Computed values

## otherwise H-terminated Si(001)-(2×1), reaction SiHCl3(g) → SiCl3* + H* (dissociative adsorption) at the two atoms of one dimer (bare Ge and bare Ge), 2.36 nm² surface cell
transition-state theory on rev-vdW-DF2//r2SCAN+rVV10 results
remark: r2SCAN+rVV10 missed its lab check on barriers
log10 of the rate constant in s⁻¹ from the adsorbed state at 800 °C: 9.3
log10 of the rate constant in s⁻¹ from the adsorbed state at 1000 °C: 9.7

## amorphous SiO2 with 4.1 Si-CH3 per nm², etch step (*O)3Si(CH3) + HF(g) + HF(g) → (*O)3SiF + CH4(g) + HF(g) (HF replacing CH3, with a second HF as the proton's relay), at the Si that starts bonded to O at 1.61, O at 1.64, O at 1.66 and C at 1.84 Å, whose 1.84 Å bond breaks, 1.45 nm² cell
transition-state theory on RPBE//r2SCAN+rVV10 results
remark: r2SCAN+rVV10 missed its lab check on barriers; a higher saddle may lie on the way; may include the release of crowding strain; one patch of a glass that a learned potential made; one site of one small amorphous model
log10 of the rate constant in s⁻¹ for reaction from the adsorbed state at 25 °C: -30.4
log10 of the rate constant in s⁻¹ for reaction from the adsorbed state at 250 °C: -12.6
log10 of the rate constant in s⁻¹ for reaction from the adsorbed state at 600 °C: -3.2